Calculated properties

Formula; Case; Functional; Remark; Result
substitutional F on the N site near the interface of Al2O3 on GaN(0001); 0.4 Å into the GaN from its (0001) gallium-face interface with Al2O3 (interface 1); HSE; "one site in one model; includes a wider rearrangement of the stack; this method missed its lab check"; defect transition level (+2/0) above EV of GaN 2.20 eV
Ga-site vacancy close to the Al2SiO5/GaN(0001) interface; interface 2: N-polar GaN(000-1) against Al2SiO5, site 1.5 Å into GaN with 4 N neighbours; TASK; "one site in one model; not converged with the cell's size; the same calculation in HSE06 missed its lab check"; defect transition level (-2/-3) above EV of GaN 2.48 eV
nitrogen dangling bond with three Ga neighbours plus an added F atom, near the interface of SiO2 grown on the polar faces of GaN; 1.1 Å into the GaN from its (000-1) nitrogen-face interface with SiO2 (interface 2); HISS; "one site in one model; one charge is only metastable; a lower structure may be missing; the carrier is trapped on other atoms nearby; the same calculation in HSE06 missed its lab check"; defect transition level (+2/+1) above EV of GaN -0.37 eV
interstitial H near Si3N4-covered polar faces of GaN; 1.0 Å into amorphous Si3N4 from interface 1, Ga face (0001) of GaN against Si3N4, bonded to 1 N at charge +1 and to 1 Si at charge -1; r²SCAN; "one site in one model; a metastable level in HSE06; the defect moves or rebonds away from this site; the same calculation in HSE06 missed its lab check"; defect transition level (0/-1) above EV of GaN 0.75 eV
interstitial O atom near the interface of HfO2 with GaN(0001); 5.4 Å into the GaN from interface 2, the N face, (000-1), of GaN against HfO2, bonded to 4 Ga at charge +2, bonded to 2 Ga + 1 N at charge 0; HSE; "one site in one model; a metastable level; includes a wider rearrangement of the stack; the defect moves or rebonds away from this site; this method missed its lab check"; "defect transition level (+2/+1) above EV of GaN 1.51 eV; (+2/+1) charge transition level below the CBM of GaN 1.70 eV; Et − Ev (+2/+1), a-HfO2 2.14 eV; EC − Et (+2/+1, a-HfO2) 3.42 eV; defect transition level (+1/0) above EV of GaN 1.31 eV; (+1/0) charge transition level below the CBM of GaN 1.90 eV"